## bare Ru(0001) versus methylated amorphous SiO2 (a model of SiOCH), with 2.8 Si-CH3 and 1.4 OH per nm², initial uptake of (2,4-dimethylpentadienyl)(ethylcyclopentadienyl)ruthenium after the inhibitor acetic acid (100 Pa; a layer with a one-molecule gap in each cell wherever it stays, which leaves SiOCH with none), precursor at 10 Pa
transition-state theory on optB88-vdW//r²SCAN+rVV10 (no better than guessing on published processes) results
remark: r2SCAN+rVV10 missed its lab check on sticking probabilities; first steps on ideal surfaces, not a film's selectivity; one patch of a glass that a learned potential made; the slab may have a lower form; this approach missed its lab check on selectivity; uptake on Ru(0001) is rough; uptake on SiOCH may be too low
log10[uptake rate on Ru(0001) / uptake rate on SiOCH] at 250 °C: -6.6
log10[uptake rate on Ru(0001) / uptake rate on SiOCH] at 350 °C: -5.9